Simulation summary

Calculations on Mg5Pt (P-62m, #189) with r2SCAN yield a bare intraband plasma frequency ħω_p of 6.47 eV, a lowest bare plasma energy over all polarisations of 6.33 eV, a ħω of the lowest plasmon of 11.57 eV, a Q_LSP (−ε′/ε″) at 633 nm of 0.37, a solar absorptance of an opaque sample of 27 % and a visible light transmittance of a 10 nm film of 18 %.
Calculations on Y2CuAu3Si4 (P-4m2, #115) with r2SCAN yield a bare intraband plasma frequency ħω_p of 3.82 eV, a lowest bare plasma energy over all polarisations of 2.13 eV, a ħω of the lowest plasmon of 16.25 eV, a solar absorptance of an opaque sample of 46 %, a visible light transmittance of a 10 nm film of 18 % and a hyperbolic spectral bandwidth Δ(ħω) of 0.00 eV.
With r2SCAN, we obtain for Pd8SiBi2 (C2/m, #12) a bare intraband plasma frequency ħω_p of 4.33 eV, a lowest bare plasma energy over all polarisations of 3.27 eV, a ħω of the lowest plasmon of 12.27 eV, a Q_LSP (−ε′/ε″) at 633 nm of 0.31, a solar absorptance of an opaque sample of 38 % and a visible light transmittance of a 10 nm film of 29 %.
With r2SCAN, we obtain for Ca2Ni7P4 (Pmn21) a bare intraband plasma frequency ħω_p of 1.97 eV, a lowest bare plasma energy over all polarisations of 1.34 eV, a Q_LSP (−ε′/ε″) at 633 nm of 0.19, a solar absorptance of an opaque sample of 45 %, a visible light transmittance of a 10 nm film of 34 % and a mean imaginary dielectric constant ε₂ due to interband transitions at wavelengths of 800 to 2500 nm of 37.